Calculated properties

Al2 Fe3 Ge1 [P4/mmm, No. 123] / PET-OMat-S (machine-learned potential) / elastic constant C44: 108.1 GPa / Poisson's ratio (Hill average): 0.275 / longitudinal speed of sound in a polycrystal: 6.438 km/s / transverse speed of sound in a polycrystal: 3.589 km/s / elastic Debye temperature: 521.7 K
Ca2 Ir3 La2 Ru1 Sn4 [Fmm2, No. 42] / DFT (r2SCAN) / volume: 24.2 Å³/atom
Ge1 Sb1 Te3 [R-3, No. 148] / HSE12s / calculated band gap: 0.24 eV
Bi1 Cu1 Na2 [Cmcm, No. 63] / SevenNet-0 (machine-learned potential) / shear modulus (Hill average): 9.34 GPa / Young's modulus (Hill average): 24.49 GPa / Poisson's ratio (Hill average): 0.311 / longitudinal speed of sound in a polycrystal: 2.588 km/s / transverse speed of sound in a polycrystal: 1.355 km/s / elastic Debye temperature: 152.3 K
Ag1 Au1 In1 Sn1 [I-4m2, No. 119] / HISS / density of states within about 0.2 eV of the Fermi level: 0.298 states/eV per atom
ordered Hg0.25Zn0.75S [P-43m, No. 215] / DD-r2SCANH / calculated band gap: 2.76 eV
Ti3PtZn2 [P-3m1] / PET-OMat-S (machine-learned potential) / elastic constant C44: 27.92 GPa / Poisson's ratio (Hill average): 0.387 / longitudinal speed of sound in a polycrystal: 4.478 km/s / transverse speed of sound in a polycrystal: 1.924 km/s / elastic Debye temperature: 258.3 K
C3 N6 Y2 [C2/m, No. 12] / PET-OMat-S (machine-learned potential) / shear modulus (Hill average): 44.95 GPa / Young's modulus (Hill average): 117.0 GPa / Poisson's ratio (Hill average): 0.301 / longitudinal speed of sound in a polycrystal: 6.755 km/s / transverse speed of sound in a polycrystal: 3.604 km/s / elastic Debye temperature: 509.8 K
Ir1 Mn3 Sc2 [R-3m, No. 166] / DFT (r2SCAN) (remark: doubtful: it relaxed to a cell whose proportions differ from the given one's by over 8%) / volume: 16.5 Å³/atom
Pt2 S2 Se4 Ta1 [P3m1, No. 156] / r2SCAN+rVV10 / lowest optical phonon at the zone centre (negative if imaginary): 18.74 cm⁻¹
zircon-type LuVO4 [I41/amd], +1% uniaxial strain along [110] / HSE06+BSE (remark: doubtful) / binding energy of the lowest direct exciton: 1.044 eV / refractive index at 589 nm with excitons: 2.195
NbRu7 [Cmm2] / hybrid DFT (HSE06) / energy of formation: -0.11 eV/atom
As1 Pd5 Si1 [P4/mmm, No. 123] / hybrid DFT (HSE06) (remark: without LO-TO splitting) / top optical phonon: 248 cm-1
Bi1 P4 Sb3 Se4 [P1, No. 1] / rVV10 (remark: without LO-TO splitting) / top optical phonon: 376 cm-1
Ba3 Cd1 N2 O1 [P4/mmm, No. 123] / DFT-PBEsol (remark: doubtful: the gap is so narrow that the bands may be inverted) / hole mass (harmonic mean over directions): 0.532 m_e
ordered SrCdSi0.5Ge0.5 [P4mm, No. 99], at the lattice parameters of Sr2Mg2SiGe / DFT (r2SCAN) (remark: doubtful) / phonon-limited resistivity at 300 K: 70.2 μΩ cm
Ba2 O9 V3 [P2_1, No. 4], +1% (001) biaxial strain / DFT (r2SCAN) / longest distance from Ba to its first shell of neighbours: 3.199 Å / strain normal to the (001) plane: -0.498 %
Ir1 Rh5 V2 [I4/mmm, No. 139] / hybrid DFT (HSE06) / bulk modulus: 308 GPa
ordered Mg0.4Zn0.6S0.2Se0.8 [R3m, No. 160] / DFT (r2SCAN) / volume: 23.4 Å³/atom
Co1 In2 Pd1 Ti2 Zn2 [P-4m2, No. 115] / PET-OMat-S (machine-learned potential) / bulk modulus: 120 GPa
Rh1 Ta1 Ti2 [P4/mmm, No. 123] / DFT (r2SCAN) / volume: 16.0 Å³/atom
ordered Mg0.4Zn0.6Se0.2Te0.8 [R3m, No. 160] / hybrid DFT (HSE06) / calculated band gap: 2.21 eV
AgSnSeF [P4/nmm] / MS2 (remark: doubtful: it includes the strain energy of another functional's geometry) / energy of formation: -0.85 eV/atom
Cu1 Rh2 Sn1 [Fm-3m, No. 225], at the lattice parameters of Rh2CuGe / hybrid DFT (HSE06) / density of states within about 0.2 eV of the Fermi level: 0.228 states/eV per atom / mean Fermi velocity: 9.037 10⁵ m/s